Computed values

formula  symmetry  system  theory  remark  result
the gas-phase dissociation PtF(acac)⁺ → Pt(acac)⁺ + F  -  acac: acetylacetonato  ωB97M-V//ωB97X-D3(BJ)  not checked against measurements  dissociation energy at 0 K 3.00 eV
bulk ZnSe (F-43m) in which Na substitutes for 6.25% of the Zn (N_Na = 1.4×10²¹ cm⁻³)  -  neutral dopants arranged periodically, cell fixed to the undoped r2SCAN cell  r²SCAN  not checked against measurements  change from spin-orbit coupling in the Fermi level's depth in the band (undoped host with as many holes in rigid bands) 0.102 eV
YAl3N4  Cm  Nb on Y's site, an ordered alloy  G₀W₀@r²SCAN + r²SCAN relaxation energies  less sure for a partly filled d or f shell; the host's gap may be too narrow; not converged with the cell's size; not checked against measurements  transition level above valence band (+2/+1) 2.70 eV
Ti3SiC2  P63/mmc  H trapped at a vacancy of Ti, the lowest of the inequivalent Ti sites  PBEsol on rescaled r²SCAN geometries  not checked against measurements; the lone vacancy reconstructs, with one Si atom moved from its own site to a site of Ti  log10 of the vacancies per host atom needed to trap half of the H (100 °C) -15.3; log10 of the vacancies per host atom needed to trap half of the H (400 °C) -8.4; log10 of the vacancies per host atom needed to trap half of the H (800 °C) -5.1
one Zn atom on free-standing monolayer 1T-PtS2 with one S vacancy in the upper face  -  where it lands from above, in a periodic sheet of 47 atoms  HSE06+rVV10 on r²SCAN+rVV10 geometries  -  highest filled level relative to the vacuum (on the atom's side) -6.15 eV; lowest empty level relative to the vacuum (on the atom's side) -4.93 eV
gas-phase reaction Hf(CH3CH(CH3)O)4 + SiH3NHSiH3 → Hf(CH3CH(CH3)O)3(N(SiH3)2) + CH3CH(CH3)OH  -  second reactant: a molecular model of an imide bridge; surface modeled: silicon nitride  transition-state theory with Eckart tunneling on PW6B95-D3(BJ)//ωB97X-D3(BJ)  not checked against measurements; overstated, as the saddle lies below the reactants  log10 of the rate constant in cm³ molecule⁻¹ s⁻¹ (100 °C, high-pressure limit) -18.4; log10 of the rate constant in cm³ molecule⁻¹ s⁻¹ (200 °C, high-pressure limit) -18.2; log10 of the rate constant in cm³ molecule⁻¹ s⁻¹ (300 °C, high-pressure limit) -18.0; log10 of the rate constant in cm³ molecule⁻¹ s⁻¹ (400 °C, high-pressure limit) -17.9
Si  Fd3̄m, no. 227  ordered alloy with N substituting for 1 of 16 Si atoms, charge-neutral Si₁₅N cell with R3m symmetry, under [111] uniaxial tensile stress, remaining stresses zero  r²SCAN  not checked against measurements; run without spin, though a magnetic state lies lower at the highest stress; the cell distorts with no load, and only one orientation of that was followed; earlier instabilities weren't tested  ideal tensile strength (first peak of the true stress) 17.7 GPa; engineering tensile strain at the peak stress 17.5 %; change in the ideal tensile strength from the pure host's -17.3 %
GaAl3P4  P-43m  Mn on Al's site, an ordered alloy  HSE06  this method missed its lab check  highest stable charge 1 e; lowest stable charge -1 e
I-covered Al(100) at a coverage of 3.1 I atoms/nm², starting from the clean surface  -  removal of one surface atom as AlI(g), 1.27 nm² surface cell  r²SCAN+rVV10  not checked against measurements; a rebuilt layer, which a real surface needn't reach; an upper bound  removal energy (at the easiest site found, with any ligands taken from the surface) 2.46 eV
the intermediate in the aqueous cleavage of the Si-Si bond of Si(SiH3)(OH)2-SiH3 (a cluster model of silicon) by water  -  2 further explicit waters, in pure water, direct path with no adduct; at this point: with the bond broken and a new group on the center  ωB97M-V/SMD//B3LYP-D4  -  intrinsic atomic orbital charge on the central Si 1.54 e; intrinsic atomic orbital charge on the leaving Si -0.24 e
InF₃(011̄2) surface  -  ligand transfer F* + SiCl4 → Cl* + SiFCl3, which hands Cl to a top In atom (originally bonded to 6 F; already with 2 Cl in place of as many F), 1.17 nm² surface cell  transition-state theory on HSE06-D3(BJ)//r²SCAN+rVV10  r2SCAN+rVV10 missed its lab check on barriers; a higher saddle may lie on the way; the saddle covers only a later part of the step  log10 of the rate of crossing the barrier in s⁻¹ (from the gas at 1 Torr, per free site, 150 °C) -10.9; log10 of the rate of crossing the barrier in s⁻¹ (from the gas at 1 Torr, per free site, 250 °C) -8.6; log10 of the rate of crossing the barrier in s⁻¹ (from the gas at 1 Torr, per free site, 350 °C) -7.0; log10 of the rate constant of crossing the barrier in s⁻¹ (from the adsorbed state, 150 °C) -4.7; log10 of the rate constant of crossing the barrier in s⁻¹ (from the adsorbed state, 250 °C) -1.3; log10 of the rate constant of crossing the barrier in s⁻¹ (from the adsorbed state, 350 °C) 0.9
hydroxylated monoclinic HfO2(-111), with 2.3 terminal OH and 2.3 bridging OH per nm²  -  band of the bend of CH bonded to two C and Hf (the 5th highest in wavenumber of 6 such; 4 modes per cell) at the reacting site after the step O-H* + HfCp2Cl2 → O-Hf(C5H5)2Cl* + HCl, 1.3 nm² cell  r²SCAN+rVV10  not checked against measurements; the product may have lower forms  infrared intensity (per cell, field normal to the surface) 3.0 km/mol
As1 Ga1  -  Ir at an interstitial site, net charge +2, electron spin 1/2, roughly Cs local symmetry  PBEsol on HSE06 geometries  -  net spin on all the As atoms 0.42 electrons; net spin on all the Ga atoms 0.21 electrons; net spin on all the Ir atoms 0.37 electrons
amorphous oxide of In and Ga in the atomic ratio 1:2  -  Ga atom (bonded to 4 O; 3.80 Å from the defect) at an O vacancy holding two H (charge +2; as one H on metal and a hydroxyl; the missing O was bonded to 1 In and 2 Ga; nearest metals Ga at 1.9 Å, In at 2.2 Å, Ga at 2.5 Å, Ga at 2.8 Å and Ga at 3.6 Å)  LAK on r²SCAN geometries  such values missed their lab check; a learned potential made the glass  quadrupole coupling C_Q of ⁷¹Ga 20.6 MHz
gaseous RuH2F2  -  name: difluorodihydridoruthenium  binary-encounter-Bethe (BEB) theory on G0W0 levels//ωB97X-D3(BJ)  not checked against measurements  total electron-impact ionization cross section at 12 eV 0.0849 Å²; total electron-impact ionization cross section at 15 eV 0.607 Å²; total electron-impact ionization cross section at 20 eV 2.39 Å²; total electron-impact ionization cross section at 30 eV 5.02 Å²; total electron-impact ionization cross section at 50 eV 7.40 Å²; total electron-impact ionization cross section at 70 eV 8.25 Å²
one iridium atom incorporated on the molybdenum sublattice of Mo₃Si at 4.1 Å below the silicon-terminated (110) face  -  -  RPBE on rescaled rev-vdW-DF2 geometries  the same calculation in rev-vdW-DF2 missed its lab check on pure metals  substitution energy (Ir taken from solid Ir, Mo returned to solid Mo) 0.69 eV